crystal	symmetry	case	theory	remark	result
CsK2ScP2O8	P-3m1	neutral P vacancy, 28-atom cell	HSE06	doubtful: the cell's symmetry or starting geometry may have kept it from a lower structure	calculated maximum gap around the Fermi energy 1.992 eV; calculated gap between the highest occupied and lowest unoccupied levels 0.000 eV; total magnetization of the cell 5 μB; maximum spin magnetic moment on a single atom 1.574 μB
BiGaO3	Pcca	Zr substituting for Bi, 1 in 8	r2SCAN	-	total magnetization of the cell 1 μB; maximum spin magnetic moment on a single atom 0.118 μB
lead sesquioxide	P21/c	(001) face, film thickness 14.4 Å	HISS	-	calculated Eg^dir 2.445 eV
MoZr2B6	P6/mmm	(10-10) face, film thickness 9.3 Å	r2SCAN+SOC	-	DOS near EF (about ±0.2 eV) 0.296 states/eV per atom